First-principles data

P1 S4 Sc1 in P-1, No. 2
functional: HSE06+D3
computed E_g^dir: 3.040 eV
orientationally averaged effective hole mass (harmonic average): 1.308 m_e

Ag1 F1 Ra1 S1 in P4/nmm, No. 129
functional: HSE
computed E_g^dir: 2.250 eV

cerium oxide (CeO2), (111)-oriented film, thickness t ≈ 9 Å
functional: HSE
computed E_g^dir: 3.680 eV

Cd4ZnS4Te in I-4m2, (100) surface, 6.2 Å film
functional: HSE
computed E_g^dir: 1.890 eV